Crystal  Space group  Case  Method  Remark  Result
2H-AlN  -  complex formed by substitutional yttrium on the aluminum site and substitutional zirconium on the aluminum site, charge 0, spin 1/2, about Cs symmetry, nucleus: N with 3 Al at 1.88 to 1.90 Å, 1 Zr at 2.15 Å and 1 Y at 2.93 Å, 2.15 Å from the atom with the most spin  DD-PBE0 on HSE06 geometries  -  isotropic ¹⁴N hyperfine coupling a -1.39 MHz; axial ¹⁴N hyperfine coupling b (A∥ = a + 2b) 2.28 MHz; quadrupole coupling eQVzz/h of ¹⁴N -0.85 MHz; net spin on the atom (in its Voronoi cell) 0.066 electrons
cubic BN  -  complex formed by a vacant boron site and a hydrogen interstitial defect, charge -1, spin 1/2, about Cs symmetry, nucleus: N with 4 B at 1.56 to 1.58 Å, 2.43 Å from the atom with the most spin  hybrid DFT (HSE06)  -  isotropic ¹⁴N hyperfine coupling a 7.34 MHz; axial ¹⁴N hyperfine coupling b (A∥ = a + 2b) 2.60 MHz; quadrupole coupling eQVzz/h of ¹⁴N 0.15 MHz; field-gradient asymmetry η 0.24; net spin on the atom (in its Voronoi cell) 0.040 electrons; net s spin on the atom (in its PAW sphere) 0.003 electrons
wurtzite GaN  P63mc  Pd on Ga's site, charge +1, spin 1, about C3v symmetry, nucleus: N with 1 Pd at 1.97 Å and 3 Ga at 2.00 Å, 1.97 Å from the atom with the most spin  r2SCAN on HSE06 geometries  in a test radical the isotropic part was over 25% off the all-electron value  isotropic ¹⁴N hyperfine coupling a 2.63 MHz; axial ¹⁴N hyperfine coupling b (A∥ = a + 2b) -1.46 MHz